{"compound": "CsSrGaF6", "space_group": "F-43m", "method": "GGA-PBE", "calculated density [g/cm^3]": 3.96, "signed distance to the hull of all other phases (positive above) [meV per atom]": 35, "crystal binding energy relative to isolated atoms [eV per atom]": 4.42}
{"compound": "CaCN2", "space_group": "Pnnm", "method": "HSE", "computed minimum direct band gap [eV]": 5.68}
{"compound": "Na3TlCeO5", "space_group": "P-1", "system": "ISPIN = 1", "method": "r²SCAN", "calculated density [g/cm^3]": 5.95, "crystal binding energy relative to isolated atoms [eV per atom]": 4.41}
{"compound": "CrVSCl3", "space_group": "C2/c", "method": "r2SCAN+U+rVV10", "enthalpy of formation [eV per atom]": -1.24}
{"compound": "Co3NiN", "space_group": "Pm-3m", "method": "GGA-PBE", "mean atomic volume [Å³/atom]": 10.3}
{"compound": "NaV2WO8", "space_group": "P2", "method": "r2SCAN+U", "enthalpy of formation [eV per atom]": -2.30}
{"compound": "Li2Be6GeN6", "space_group": "P-31m", "method": "r²SCAN", "mean atomic volume [Å³/atom]": 7.0}
{"compound": "MgMnF6", "space_group": "R-3", "method": "r2SCAN+U", "magnetic moment per atom [μ_B/atom]": 0.38}
{"compound": "TaNiPt", "space_group": "P21/m", "method": "r²SCAN", "enthalpy of formation [eV per atom]": -0.57}
{"compound": "RbMnFeF6", "space_group": "F-43m", "system": "transition: Curie", "method": "r2SCAN+U fit to orders", "Curie–Weiss temperature ΘCW from exchange parameters fitted to magnetic orderings [K]": -528, "width of the magnon spectrum from mapping the energies of magnetic orders onto a spin model [meV]": 46}
{"compound": "Ni3Pt4O8", "space_group": "P-1", "method": "r2SCAN+U", "mean atomic volume [Å³/atom]": 11.3}
{"compound": "LiMgTiOsO6", "space_group": "R3", "method": "r²SCAN", "mean atomic volume [Å³/atom]": 10.1}